Cd2TiO4 (space group Pnma, No. 62); r²SCAN; volume per atom 14.1 Å^3/atom
CaYNiGa3 (space group P-4m2), (001) surface, no spin; PBEsol; surface energy γ 0.52 J/m2
Cs2CaAt2I2 (space group I4/mmm, No. 139); r2SCAN+rVV10; mass density 4.56 g/cm³; energy above the lowest-energy combination of other phases 20 meV per atom
AlV2Se4 (space group P21/m, No. 11); r2SCAN+rVV10; largest atom-resolved magnetic moment 2.22 Bohr magnetons; Js 0.00 T; abs(P(EF)) 0.00 %; magnetic energy difference ΔE = E_other − EFM (lowest-energy other order) -26 meV per magnetic atom
CsCa3SiAs (space group P-421m, No. 113); r²SCAN; magnetic moment 0.00 μB/atom
Ga7Al7BiAs13 (space group R3, No. 146), (12-38) facet; r²SCAN (remark: may be polar); surface energy γ 0.80 J/m2
LaMgCo4 (space group F-43m, No. 216), (331) facet; r²SCAN; surface energy γ 1.17 J/m2
MnNi2Ag3 (space group Fd-3m, No. 227); r²SCAN; bulk elastic modulus 123 GPa
K3VO4 (space group I-42m, No. 121); r²SCAN; formation energy -2.30 eV/atom
Ni24Ru3OsZn4 (space group Cmmm, No. 65), H interstitial defect (H_i); r²SCAN; Eb of one added H atom -0.06 eV; lattice volume expansion due to a single hydrogen interstitial 2.0 Å3; change in the cell's net magnetic moment due to a single hydrogen interstitial -0.58 Bohr magnetons; drop in the cell's total magnetization with one H atom added 0.58 Bohr magnetons
SrGeSF (space group R-3m, No. 166); r²SCAN; bulk elastic modulus 56 GPa
Sr2CuTeF3 (space group P4/nmm, No. 129), (103) facet; r²SCAN; ionisation energy 2.92 eV
MnIrSi2 (space group Fm-3m, No. 225); r²SCAN; modulus of rigidity (G) 111 GPa; Young modulus 292 GPa
Nd2Te3O12 (space group C2/c, No. 15); r²SCAN; formation energy -1.77 eV/atom
NaIn2O4 (space group Fd-3m, No. 227); r²SCAN; mass density 5.31 g/cm³; energy above the lowest-energy combination of other phases 219 meV per atom; energy of cohesion 3.98 eV/atom; density of states at the Fermi level 0.96 per eV per atom
LaYMgO4 (space group Pnma, No. 62); HSE06; calculated electronic band gap 3.79 eV
Sr3GeO5 (space group P4/ncc); r2SCAN+U ΔSCF, scaled to measurement; estimated energy of the first Ce³⁺ 4f–5d absorption band 3.14 eV
Na7Pr16CuGeRu7O48 (space group P-1, No. 2); HSE06; mass density 6.48 g/cm³; energy above the lowest-energy combination of other phases 28 meV per atom
MgCd3Sb8Si2Br16 (space group P3m1, No. 156); DD-r2SCANH with spin-orbit coupling; calculated electronic band gap 1.67 eV
Fe8SnSe18 (space group Pnnm, No. 58); r2SCAN+rVV10; volume per atom 17.3 Å^3/atom
Ti2Ru5OsAl4 (space group P-3m1, No. 164), (11-20) facet; r²SCAN (remark: on (11−20), next to Os, Ru and Ti); kinetic barrier to dissociation of surface-bound N2 with the r2SCAN meta-GGA 1.13 eV; ETS(N2 dissociation, r²SCAN) -0.46 eV
YCoSi2 (space group Cmcm, No. 63), (101) facet, no spin; r²SCAN; work function 4.30 eV
GeTe2 (space group P63mc, No. 186); r2SCAN+rVV10; calculated electronic band gap 0.00 eV [experiment: GeTe2 (amorphous): optical gap = 0.85 eV (film, as-deposited by vacuum evaporation, Tauc plot)]
Zr6CN (space group P-31c, No. 163), (10-10) facet; r²SCAN; work function 3.22 eV